## amorphous In-Ga-Zn oxide (In:Ga:Zn = 1:4:1), Ga atom (bonded to 4 O and 1 H; to 5 O without the defect; 1.82 Å from the defect) at an O vacancy holding two H (charge +2; as one H on metal and a hydroxyl; the missing O was bonded to 3 Ga and 1 Zn; nearest metals Ga at 1.8 Å, Ga at 2.0 Å, Ga at 2.4 Å, Zn at 2.7 Å and Ga at 3.5 Å)
DFT (r2SCAN) results
remark: such values missed their lab check; a learned potential made the glass
quadrupole coupling C_Q of ⁷¹Ga: 8.2 MHz
field-gradient asymmetry η: 0.34

## amorphous InGaZnO_x (In/Ga/Zn molar ratio 1/3/6), Ga atom (bonded to 4 O at 1.85 to 1.91 Å), non-defective cell, melt-quench realization 6
LAK on r2SCAN geometries results
remark: such values missed their lab check; a learned potential made the glass
quadrupole coupling C_Q of ⁷¹Ga: 27.9 MHz

## amorphous InGaZnO_x (In/Ga/Zn molar ratio 3/2/1), Ga atom (bonded to 4 O; 2.92 Å from the defect) at interstitial H (charge -1; as H on metal; nearest metals Ga at 1.6 Å, Zn at 1.8 Å, Ga at 2.9 Å, Ga at 3.2 Å and In at 3.4 Å)
HSE06 on r2SCAN geometries results
remark: such values missed their lab check; a learned potential made the glass; usually not the lowest form at this charge
quadrupole coupling C_Q of ⁷¹Ga: 13.0 MHz

## amorphous Ga-Zn-O with Ga:Zn = 5:1, Ga atom (bonded to 4 O and 1 H; to 5 O without the defect; 1.99 Å from the defect) at an O vacancy holding two H (charge +2; as one H on metal and a hydroxyl; the missing O was bonded to 3 Ga; nearest metals Ga at 1.8 Å, Ga at 2.0 Å, Ga at 2.2 Å, Ga at 3.1 Å and Zn at 3.6 Å)
DFT (r2SCAN) results
remark: such values missed their lab check; a learned potential made the glass
quadrupole coupling C_Q of ⁷¹Ga: -18.5 MHz
field-gradient asymmetry η: 0.80

## amorphous Ga-Zn-O with Ga:Zn = 1:2, Ga atom (bonded to 4 O and 1 H; to 4 O without the defect; 1.72 Å from the defect) at interstitial H (charge -1; as H on metal; nearest metals Zn at 1.7 Å, Ga at 1.7 Å, Ga at 2.7 Å, Zn at 2.8 Å and Zn at 3.1 Å)
HSE06 on r2SCAN geometries results
remark: such values missed their lab check; a learned potential made the glass; usually not the lowest form at this charge
quadrupole coupling C_Q of ⁷¹Ga: 9.5 MHz

## amorphous In-Ga-O with In:Ga = 1:1, Ga atom (neighbours O at 1.79, 1.87, 1.87 and 2.00 Å; nearest metal In at 3.01 Å; 2.3 Å from the defect) at an O vacancy (charge +2; the missing O was bonded to 1 In and 3 Ga; nearest metals Ga at 2.2 Å, Ga at 2.3 Å, Ga at 2.3 Å, In at 2.7 Å and Ga at 3.0 Å)
DFT (r2SCAN) results
remark: such values missed their lab check; a learned potential made the glass
quadrupole coupling C_Q of ⁷¹Ga: 35.8 MHz
field-gradient asymmetry η: 0.59

## amorphous InGaZnO_x (In/Ga/Zn molar ratio 1/1/2), Ga atom (bonded to 5 O at 1.87 to 2.06 Å), non-defective cell, melt-quench realization 8
r2SCAN with semicore states results
remark: such values missed their lab check; a learned potential made the glass
quadrupole coupling C_Q of ⁷¹Ga: -4.8 MHz

## amorphous InGaZnO4 of low density (5.53 g/cm³), Ga atom (bonded to 4 O; 3.16 Å from the defect) at interstitial H (charge +1; as a hydroxyl; nearest metals Zn at 2.4 Å, Ga at 2.7 Å, Zn at 2.8 Å, Ga at 2.8 Å and Zn at 2.9 Å)
LAK on r2SCAN geometries results
remark: such values missed their lab check; a learned potential made the glass
quadrupole coupling C_Q of ⁷¹Ga: 14.9 MHz

## amorphous In-Ga-O with In:Ga = 2:1, Ga atom (bonded to 5 O; 3.53 Å from the defect) at an O vacancy holding one H (charge -1; as H on metal; the missing O was bonded to 2 In and 1 Ga; nearest metals Ga at 1.8 Å, In at 2.0 Å, In at 2.4 Å, In at 3.4 Å and In at 3.5 Å)
LAK on r2SCAN geometries results
remark: such values missed their lab check; a learned potential made the glass; it may ionize in a larger cell; metals trap two of the electrons, and in HSE06 such forms are almost never as stable as charge +1; includes a lasting rearrangement of the glass
quadrupole coupling C_Q of ⁷¹Ga: 16.6 MHz

## amorphous Ga-Zn-O with Ga:Zn = 1:1, Ga atom (bonded to 4 O; 2.69 Å from the defect) at interstitial H (charge -1; as H on metal; nearest metals Zn at 1.6 Å, Zn at 1.6 Å, Ga at 2.7 Å, Ga at 3.0 Å and Ga at 3.4 Å)
HSE06 on r2SCAN geometries results
remark: such values missed their lab check; a learned potential made the glass; usually not the lowest form at this charge; includes a lasting rearrangement of the glass
quadrupole coupling C_Q of ⁷¹Ga: 13.5 MHz

## amorphous Ga-Zn-O with Ga:Zn = 2:1, Ga atom (bonded to 4 O; 2.83 Å from the defect) at an O vacancy (charge +2; the missing O was bonded to 2 Ga and 1 Zn; nearest metals Zn at 1.9 Å, Ga at 2.5 Å, Ga at 2.8 Å, Ga at 2.8 Å and Ga at 3.2 Å)
LAK on r2SCAN geometries results
remark: such values missed their lab check; a learned potential made the glass
quadrupole coupling C_Q of ⁷¹Ga: -11.9 MHz

## amorphous In-Ga-O with In:Ga = 1:5, Ga atom (bonded to 4 O at 1.82 to 1.95 Å), non-defective cell, melt-quench realization 4
LAK on r2SCAN geometries results
remark: such values missed their lab check; a learned potential made the glass
quadrupole coupling C_Q of ⁷¹Ga: 26.9 MHz

## amorphous In-Ga-O with In:Ga = 1:2, Ga atom (bonded to 4 O at 1.81 to 1.87 Å), non-defective cell, melt-quench realization 6
LAK on r2SCAN geometries results
remark: such values missed their lab check; a learned potential made the glass
quadrupole coupling C_Q of ⁷¹Ga: 16.9 MHz

## amorphous InGaZnO_x (In/Ga/Zn molar ratio 2/1/1), Ga atom (bonded to 4 O; 2.52 Å from the defect) at an O vacancy holding one H (charge -1; as H on metal; the missing O was bonded to 3 In and 1 Zn; nearest metals In at 1.8 Å, In at 2.1 Å, Zn at 2.2 Å, In at 2.3 Å and Ga at 3.2 Å)
LAK on r2SCAN geometries results
remark: such values missed their lab check; a learned potential made the glass; it may ionize in a larger cell; metals trap two of the electrons, and in HSE06 such forms are almost never as stable as charge +1
quadrupole coupling C_Q of ⁷¹Ga: 16.7 MHz

## amorphous Ga-Zn-O with Ga:Zn = 1:5, Ga atom (bonded to 4 O and 1 H; to 4 O without the defect; 1.78 Å from the defect) at interstitial H (charge -1; as H on metal; nearest metals Zn at 1.7 Å, Ga at 1.8 Å, Zn at 2.2 Å, Zn at 3.0 Å and Zn at 3.1 Å)
DFT (r2SCAN) results
remark: such values missed their lab check; a learned potential made the glass; usually not the lowest form at this charge; the sign means little, as η is near 1
quadrupole coupling C_Q of ⁷¹Ga: -6.7 MHz
field-gradient asymmetry η: 0.98

## Ga2O3 in the amorphous state, Ga atom (bonded to 5 O; 2.84 Å from the defect) at interstitial H (charge -1; as a hydroxyl; nearest metals Ga at 2.5 Å, Ga at 2.5 Å, Ga at 2.8 Å, Ga at 2.9 Å and Ga at 3.1 Å)
DFT (r2SCAN) results
remark: such values missed their lab check; a learned potential made the glass; metals trap two of the electrons
quadrupole coupling C_Q of ⁷¹Ga: -18.1 MHz
field-gradient asymmetry η: 0.76

## amorphous InGaZnO_x (In/Ga/Zn molar ratio 1/2/1), Ga atom (bonded to 5 O; 3.74 Å from the defect) at an O vacancy with one H 2.3 Å away (charge -1; as H on metal; the missing O was bonded to 1 In, 2 Ga and 1 Zn; the metals nearest to the vacant site are Ga at 1.6 Å, In at 1.7 Å, Ga at 2.5 Å, Zn at 2.6 Å and In at 3.7 Å)
DFT (r2SCAN) results
remark: such values missed their lab check; a learned potential made the glass; metals trap two of the electrons, and in HSE06 such forms are almost never as stable as charge +1
quadrupole coupling C_Q of ⁷¹Ga: 22.9 MHz
field-gradient asymmetry η: 0.40

## amorphous InGaZnO_x (In/Ga/Zn molar ratio 3/1/1), Ga atom (with a share of the trapped electrons; neighbours O at 1.93, 1.94 and 2.00 Å; nearest metal In at 2.66 Å; 2.24 Å from the defect) at an O vacancy holding one H (charge -1; as H on metal; the missing O was bonded to 2 In and 1 Ga; nearest metals In at 2.0 Å, Ga at 2.2 Å, In at 2.3 Å, In at 3.4 Å and Ga at 3.6 Å)
LAK on r2SCAN geometries results
remark: such values missed their lab check; a learned potential made the glass; metals trap two of the electrons, and in HSE06 such forms are almost never as stable as charge +1
quadrupole coupling C_Q of ⁷¹Ga: 15.5 MHz
field-gradient asymmetry η: 0.16

## amorphous In-Ga-O with In:Ga = 3:1, Ga atom (bonded to 4 O; 3.70 Å from the defect) at an O vacancy holding two H (charge +2; as one H on metal and a hydroxyl; the missing O was bonded to 2 In and 2 Ga; nearest metals Ga at 1.8 Å, In at 2.4 Å, Ga at 2.4 Å, In at 2.4 Å and Ga at 3.4 Å)
HSE06 on r2SCAN geometries results
remark: such values missed their lab check; a learned potential made the glass
quadrupole coupling C_Q of ⁷¹Ga: -12.9 MHz

## amorphous InGaZnO_x (In/Ga/Zn molar ratio 2/3/1), Ga atom (bonded to 4 O; 3.17 Å from the defect) at an O vacancy (charge +2; the missing O was bonded to 1 In and 2 Ga; nearest metals Ga at 2.3 Å, Ga at 2.4 Å, In at 2.6 Å, Zn at 2.8 Å and Ga at 3.1 Å)
DFT (r2SCAN) results
remark: such values missed their lab check; a learned potential made the glass; includes a lasting rearrangement of the glass
quadrupole coupling C_Q of ⁷¹Ga: 19.2 MHz
field-gradient asymmetry η: 0.26

## amorphous InGaZnO_x (In/Ga/Zn molar ratio 4/2/3), Ga atom (neighbours O at 1.82, 1.91 and 1.95 Å; H at 1.57 Å; nearest metal Zn at 2.97 Å; 1.57 Å from the defect) at an O vacancy with one H 2.7 Å away (charge -1; as H on metal; the missing O was bonded to 1 In, 1 Ga and 1 Zn; the metals nearest to the vacant site are Zn at 1.8 Å, In at 1.8 Å, In at 2.8 Å, In at 2.9 Å and Ga at 3.1 Å)
DFT (r2SCAN) results
remark: such values missed their lab check; a learned potential made the glass; metals trap two of the electrons, and in HSE06 such forms are almost never as stable as charge +1
quadrupole coupling C_Q of ⁷¹Ga: -24.5 MHz
field-gradient asymmetry η: 0.80